{"compound": "Al3Ti", "space_group": "I4/mmm", "system": "randomly placed interstitial N atoms, D022 structure, 6.2 per 100 lattice sites", "method": "GGA-PBEsol", "shortest distance from N to the nearest N [Å]": 2.72, "shortest distance from N to the nearest Ti [Å]": 1.98, "shortest distance from N to the nearest Al [Å]": 1.95, "shortest distance from Ti to the nearest Ti [Å]": 3.62, "shortest distance from Ti to the nearest Al [Å]": 2.63, "shortest distance from Al to the nearest Al [Å]": 2.66}